Simulation summary

- AgNaIn2Te4 (space group I-4): r2SCAN0 calculated lowest direct band-gap energy E_dir 2.259 eV
- triclinic ordered Ir2Te1.25S1.75 (space group P1), ε_biax = +2.4% in the (001) plane: HSE calculated lowest direct band-gap energy E_dir 0.535 eV, median optical transition energy 2.847 eV
- monoclinic RbBe4As2P (space group C2/m): PBE0 calculated lowest direct band-gap energy E_dir 2.111 eV
- triclinic C8H26Al2N4 (space group P-1), pressurized to 6 GPa: DSH calculated lowest direct band-gap energy E_dir 7.044 eV
- ZnGaNO (space group Pca21): HSE calculated lowest direct band-gap energy E_dir 2.668 eV
- tetragonal K2LiScBr6 (space group I4/m): r2SCAN0 calculated lowest direct band-gap energy E_dir 5.609 eV
- AgAlPbTe4 (space group I-4): MS2 (remark: doubtful: the gap is so narrow that the bands may be crossed or inverted) calculated lowest direct band-gap energy E_dir 0.354 eV
- rhombohedral ordered In0.6Al0.4Sb (space group R3m): r²SCAN calculated lowest direct band-gap energy E_dir 0.647 eV